Calculated properties

Crystal & Space group & Case & Functional & Remark & Electron affinity χ [eV] & expt. \\
\hline
ScInN2 & I41/amd & (001) surface, 4.5 Å film & DFT-PBEsol & - & 3.80 & - \\
TiSnS$_{4}$ & - & (110) surface slab, around 8 Å in thickness, indices relative to the ordered structure's axes, outermost S exchanged for Te & DFT-PBEsol & - & 5.49 & - \\
SnS$_{2}$ (tin disulfide) & - & nanosheet & DFT-PBE & - & 5.42 & - \\
defect stannite zinc indium selenide & - & (101) slab, 5.1 Å slab & DFT-PBEsol & - & 4.81 & - \\
Ta2VN3 & P-62m & (10-11) surface, 4.8 Å film & DFT-r2SCAN & - & 3.86 & - \\
Sc$_{2}$GaN$_{3}$ & Immm & (010) slab, 4.5 Å slab & DFT-PBE & - & 2.56 & - \\
zinc-blende AlAs & F-43m & (110) surface, 8.1 Å film & DFT-PBE & - & 4.20 & AlAs (F-43m): electron affinity 3.5 eV (approximate value) \\
MgCdSe2 & P3m1 & (11-20) surface, 6.5 Å film & HSE06@PBE & - & 3.59 & - \\
GaAl$_{2}$Sb$_{3}$ & P3m1 & (11$\bar{2}$0) slab, 8.7 Å slab & DFT-PBEsol & - & 4.16 & - \\
In2SeS & P3m1 & sheet, 3 layers & PBE+D3(BJ) & doubtful & 4.89 & - \\
ordered HgS$_{0.5}$Se$_{0.5}$ & Cm & (010) slab, 10.6 Å slab & DFT-PBEsol & - & 4.77 & - \\
BiSbTe$_{3}$ & P2/m & nanosheet, number of layers: 1 & DFT-PBE & - & 4.24 & - \\
LaAgOS & P4/nmm & (100) surface, 8.1 Å film & DFT (LDA) & - & 3.13 & - \\
wurtzite magnesium oxide & - & (11$\bar{2}$0) slab, 9.9 Å slab & DFT-r2SCAN & - & 2.08 & MgO (Fm-3m): electron affinity 1.2 eV \\
MoSSe & P-3m1 & sheet, 3 layers & HSE03 & doubtful & 3.80 & - \\
Br$_2$NbSSe & P$\bar{1}$, No. 2 & isolated sheet, 1 monolayer & HSE06@PBE & - & 3.23 & - \\